| Compound | System | Method | Remark | Result |
|---|---|---|---|---|
| polar orthorhombic (Pca21) Hf0.5Zr0.5O2 with Mg on 3.12% of the cation sites and compensating vacancies on 1.56% of the O sites | (001) film at -3% biaxial strain, one quasi-random Zr16Hf15MgO63 cell, uniform polarization reversal with the polar and spacer layers swapping roles | r2SCAN+rVV10 | not checked against measurements | ferroelectric switching energy barrier 68.2 meV per formula unit; ΔE between final and initial polarization states, E_final − E_initial, with dopants kept on their original sites 28.6 meV per formula unit; c-axis spontaneous polarization, half the polarization change on switching 59.6 μC/cm2 |
| B-doped wurtzite Al0.75Sc0.25N with B on 8.33% of cation sites | (0001)-oriented film at +3% epitaxial strain, biaxial, one Al32Sc12B4N48 special quasirandom structure, uniform switching through the hexagonal layered (h-BN-type) phase | LDA | not checked against measurements | ferroelectric switching energy barrier 77.2 meV per formula unit; ΔE between final and initial polarization states, E_final − E_initial, with dopants kept on their original sites 10.7 meV per formula unit |
| wurtzite GaN with Y on 33.3% of the cation sites | (0001) film at +2% biaxial strain, one quasi-random Ga32Y16N48 cell, uniform polarization reversal through the layered hexagonal structure | HSE06 on r2SCAN+rVV10 geometries | not checked against measurements | ferroelectric switching energy barrier 256.8 meV per formula unit |
| ZrO2:Ti (Pca2₁, Ti on 12.5% of cation sites) | fully relaxed, one Zr28Ti4O64 SQS, uniform switching through the tetragonal P4_2/nmc structure | HSE06 on r2SCAN+rVV10 geometries | not checked against measurements | ferroelectric switching energy barrier 34.3 meV per formula unit |
| polar Pca2₁ Hf0.5Zr0.5O2 containing Mg on 6.25% of cation sites together with compensating O-site vacancies on 3.12% of O sites | zero external stress, one special quasi-random Hf15Zr15Mg2O62 cell, domain-wall-free switching with interchange of the spacer and polar layers | PBEsol | not checked against measurements | ferroelectric switching energy barrier 49.8 meV per formula unit; ΔE between final and initial polarization states, E_final − E_initial, with dopants kept on their original sites 37.7 meV per formula unit; c-axis spontaneous polarization, half the polarization change on switching 45.7 μC/cm2 |
| polar orthorhombic (Pca21) HfO2 with Ca on 3.12% of the cation sites, compensating vacancies on 1.56% of the O sites and uncompensated vacancies on 1.56% of the O sites | stress-free, one quasi-random Hf31CaO62 cell, uniform polarization reversal with the polar and spacer layers swapping roles | LDA | not checked against measurements | ferroelectric switching energy barrier 66.4 meV per formula unit; ΔE between final and initial polarization states, E_final − E_initial, with dopants kept on their original sites 19.5 meV per formula unit; c-axis spontaneous polarization, half the polarization change on switching 56.0 μC/cm2 |
| Hf0.5Zr0.5O2:Ge (Pca2₁, Ge on 6.25% of cation sites) | stress-free, single Hf15Zr15Ge2O64 special quasirandom structure, lowest-barrier path found without constraints for polarization reversal in 32 formula units | HSE06 on r2SCAN+rVV10 geometries | not checked against measurements; the saddle is unconfirmed | ferroelectric switching energy barrier 12.7 meV per formula unit |
| polar orthorhombic (Pca21) HfO2 with Ce on 6.25% of the cation sites | (111) film at -2% biaxial strain, one quasi-random Hf30Ce2O64 cell, uniform polarization reversal with the polar and spacer layers swapping roles | r2SCAN | not checked against measurements | ferroelectric switching energy barrier 48.1 meV per formula unit; ΔE between final and initial polarization states, E_final − E_initial, with dopants kept on their original sites 0.0 meV per formula unit; c-axis spontaneous polarization, half the polarization change on switching 52.5 μC/cm2 |
| polar orthorhombic (Pca21) HfO2 with Gd on 12.5% of the cation sites and Ta on 12.5% of the cation sites | zero external stress, one special quasi-random Hf24Gd4Ta4O64 cell, domain-wall-free switching with interchange of the spacer and polar layers | HSE06 on r2SCAN+rVV10 geometries | not checked against measurements; may be too low, as this method's own top may lie elsewhere; another path to the same state is lower | ferroelectric switching energy barrier 24.7 meV per formula unit |
| polar orthorhombic (Pca21) ZrO2 with Ga on 3.12% of the cation sites and Nb on 3.12% of the cation sites | unstressed, one Zr30GaNbO64 SQS, uniform polarization inversion, SA-type oxygen displacement across the cation planes, Pbcm structure on the path | PBEsol | not checked against measurements | ferroelectric switching energy barrier 129.9 meV per formula unit; ΔE between final and initial polarization states, E_final − E_initial, with dopants kept on their original sites -0.8 meV per formula unit; c-axis spontaneous polarization, half the polarization change on switching 69.0 μC/cm2 |
| In-doped wurtzite GaN with In on 16.7% of cation sites | stress-free, single Ga40In8N48 special quasirandom structure, collective polarization reversal through the hexagonal-BN-like intermediate | PBEsol | not checked against measurements | ferroelectric switching energy barrier 439.3 meV per formula unit; ΔE between final and initial polarization states, E_final − E_initial, with dopants kept on their original sites 0.1 meV per formula unit; c-axis spontaneous polarization, half the polarization change on switching 128.6 μC/cm2 |
| defective WZ AlN ([V_cation] = 4.17% of cation sites, [V_N] = 4.17% of N sites, mutually compensating) | Al46N46 cell at zero stress, most favorable ferroelectric switching path found without constraints in 48 formula units | PBEsol | not checked against measurements | ferroelectric switching energy barrier 52.0 meV per formula unit |
| Mg-doped wurtzite ZnO with Mg on 50% of cation sites | (0001)-oriented film at -2% epitaxial strain, biaxial, one Zn24Mg24O48 special quasirandom structure, uniform switching through the hexagonal layered (h-BN-type) phase | LDA | not checked against measurements | ferroelectric switching energy barrier 310.3 meV per formula unit; ΔE between final and initial polarization states, E_final − E_initial, with dopants kept on their original sites -0.1 meV per formula unit |
| polar Pca2₁ HfO2 containing Ca on 3.12% of cation sites together with compensating O-site vacancies on 1.56% of O sites | Hf31CaO63 SQS (one configuration), (111) film strained biaxially by -2%, collective polarization reversal, o-t-o path | LDA | not checked against measurements; the tetragonal structure is no minimum here, so the path may pass by others | ferroelectric switching energy barrier 56.7 meV per formula unit; ΔE between final and initial polarization states, E_final − E_initial, with dopants kept on their original sites 22.6 meV per formula unit; c-axis spontaneous polarization, half the polarization change on switching 55.3 μC/cm2 |
| wurtzite AlN with Y on 8.33% of the cation sites, with the dopants filling whole columns along c | stress-free, Al44Y4N48 cell, lowest unconstrained path found for polarization reversal in 48 formula units | r2SCAN | not checked against measurements | ferroelectric switching energy barrier 78.5 meV per formula unit |
| polar orthorhombic (Pca21) Hf0.5Zr0.5O2 with Y on 12.5% of the cation sites and Nb on 12.5% of the cation sites | unstressed, one Hf12Zr12Y4Nb4O64 SQS, uniform polarization inversion, SA-type oxygen displacement across the cation planes, Pbcm structure on the path | PBEsol | not checked against measurements | ferroelectric switching energy barrier 130.3 meV per formula unit; ΔE between final and initial polarization states, E_final − E_initial, with dopants kept on their original sites 0.6 meV per formula unit; c-axis spontaneous polarization, half the polarization change on switching 66.9 μC/cm2 |
| Sc-doped wurtzite AlN with Sc on 16.7% of cation sites | (0001)-oriented film at -1% epitaxial strain, biaxial, one Al40Sc8N48 special quasirandom structure, uniform switching through the hexagonal layered (h-BN-type) phase | PBEsol | not checked against measurements | ferroelectric switching energy barrier 364.3 meV per formula unit; ΔE between final and initial polarization states, E_final − E_initial, with dopants kept on their original sites 1.0 meV per formula unit |
| polar Pca2₁ HfO2 containing Mg on 3.12% of cation sites together with compensating O-site vacancies on 1.56% of O sites | +2% biaxially strained (111) film, disorder represented by a single Hf31MgO63 SQS, concerted polarization flip, polar and spacer layers exchanging roles | HSE06 on r2SCAN+rVV10 geometries | not checked against measurements; may be too low, as this method's own top may lie elsewhere; another path to the same state is lower | ferroelectric switching energy barrier 32.7 meV per formula unit |
| polar orthorhombic (space group No. 29) HfO2 with Zr on 50% of cation sites, the dopants arranged to fill adjacent cation planes normal to c in turn | zero stress, Hf16Zr16O64 supercell, homogeneous polarization switching via the tetragonal phase | LDA | not checked against measurements | ferroelectric switching energy barrier 54.8 meV per formula unit; ΔE between final and initial polarization states, E_final − E_initial, with dopants kept on their original sites 0.0 meV per formula unit; c-axis spontaneous polarization, half the polarization change on switching 56.6 μC/cm2 |
| Lu-doped wurtzite Al0.67Sc0.33N with Lu on 4.17% of cation sites | stress-free, single Al30Sc16Lu2N48 special quasirandom structure, collective polarization reversal through the hexagonal-BN-like intermediate | PBEsol | not checked against measurements | ferroelectric switching energy barrier 50.5 meV per formula unit; ΔE between final and initial polarization states, E_final − E_initial, with dopants kept on their original sites 1.0 meV per formula unit; c-axis spontaneous polarization, half the polarization change on switching 103.5 μC/cm2 |
| La-doped wurtzite GaN with La on 16.7% of cation sites | (0001)-oriented film at +2% epitaxial strain, biaxial, one Ga40La8N48 special quasirandom structure, uniform switching through the hexagonal layered (h-BN-type) phase | r2SCAN+rVV10 | not checked against measurements | ferroelectric switching energy barrier 392.7 meV per formula unit; ΔE between final and initial polarization states, E_final − E_initial, with dopants kept on their original sites 7.3 meV per formula unit; c-axis spontaneous polarization, half the polarization change on switching 112.5 μC/cm2 |
| B-doped wurtzite AlN with B on 2.08% of cation sites | stress-free, single Al47BN48 special quasirandom structure, collective polarization reversal through the hexagonal-BN-like intermediate | r2SCAN+rVV10 | not checked against measurements | ferroelectric switching energy barrier 238.8 meV per formula unit; ΔE between final and initial polarization states, E_final − E_initial, with dopants kept on their original sites 0.0 meV per formula unit |
| polar orthorhombic (Pca21) HfO2 with Zr on 75% of the cation sites | stress-free, one quasi-random Zr24Hf8O64 cell, uniform polarization reversal through the tetragonal structure | LDA | not checked against measurements | ferroelectric switching energy barrier 47.3 meV per formula unit; ΔE between final and initial polarization states, E_final − E_initial, with dopants kept on their original sites 0.0 meV per formula unit; c-axis spontaneous polarization, half the polarization change on switching 56.6 μC/cm2 |
| ZrO2 in space group Pca2₁ (No. 29) | (111) film at +3% in-plane biaxial strain, single-domain switching, polar and nonpolar (spacer) layers trading places | r2SCAN | not checked against measurements; another path to the same state is lower | ferroelectric switching energy barrier 39.0 meV per formula unit |
| wurtzite AlN with Yb on 4.17% of the cation sites | stress-free, one quasi-random Al46Yb2N48 cell, uniform polarization reversal through the layered hexagonal structure | PBEsol | not checked against measurements | ferroelectric switching energy barrier 185.6 meV per formula unit; ΔE between final and initial polarization states, E_final − E_initial, with dopants kept on their original sites 0.0 meV per formula unit; c-axis spontaneous polarization, half the polarization change on switching 130.7 μC/cm2 |
| Al-substituted polar orthorhombic ZrO2 with Al on 6.25% of cation sites, having compensating vacancies on 1.56% and uncompensated vacancies on 3.12% of its O sites | stress-free, single Zr30Al2O61 special quasirandom structure, lowest-barrier path found without constraints for polarization reversal in 32 formula units | r2SCAN+rVV10 | not checked against measurements; the saddle is unconfirmed; a path that begins at a vacancy wasn't tried | ferroelectric switching energy barrier 86.7 meV per formula unit |
| polar orthorhombic (Pca21) Hf0.5Zr0.5O2 with Sn on 18.8% of the cation sites | stress-free, one quasi-random Hf13Zr13Sn6O64 cell, lowest unconstrained path found for polarization reversal in 32 formula units | r2SCAN | not checked against measurements; the saddle is unconfirmed | ferroelectric switching energy barrier 7.4 meV per formula unit |
| polar Pca2₁ HfO2 containing Pb on 6.25% of cation sites together with compensating O-site vacancies on 3.12% of O sites | fully relaxed, one Hf30Pb2O62 SQS, uniform switching through the tetragonal P4_2/nmc structure | r2SCAN | not checked against measurements; the tetragonal structure is distorted | ferroelectric switching energy barrier 88.8 meV per formula unit; ΔE between final and initial polarization states, E_final − E_initial, with dopants kept on their original sites 85.5 meV per formula unit; c-axis spontaneous polarization, half the polarization change on switching 40.5 μC/cm2 |
| wurtzite GaN co-doped with Ca (8.33% of cation sites) and Ge (8.33% of cation sites) | stress-free, single Ga40Ca4Ge4N48 special quasirandom structure, lowest-barrier path found without constraints for polarization reversal in 48 formula units | PBEsol | not checked against measurements | ferroelectric switching energy barrier 88.1 meV per formula unit |
| ZrO2:Te (Pca2₁, Te on 3.12% of cation sites) | zero external stress, one special quasi-random Zr31TeO64 cell, domain-wall-free switching with interchange of the spacer and polar layers | r2SCAN | not checked against measurements; another path to the same state is lower | ferroelectric switching energy barrier 81.9 meV per formula unit |
| ZrO2:Si (Pca2₁, Si on 6.25% of cation sites) | (001)-oriented film at -1% biaxial strain, single Zr30Si2O64 special quasirandom structure, lowest unconstrained polarization-switching path found for 32 formula units | HSE06 on r2SCAN+rVV10 geometries | not checked against measurements; the path passes a structure below both polar states | ferroelectric switching energy barrier 5.9 meV per formula unit |
| polar Pca2₁ Hf0.5Zr0.5O2 containing Cd on 3.12% of cation sites together with compensating O-site vacancies on 1.56% of O sites | stress-free, single Zr16Hf15CdO63 special quasirandom structure, lowest-barrier path found without constraints for polarization reversal in 32 formula units | LDA | not checked against measurements | ferroelectric switching energy barrier 39.1 meV per formula unit |